First-principles data

RaBaCu4As4 (C2/m, monoclinic) | DFT-r2SCAN | enthalpy of formation -0.58 eV/atom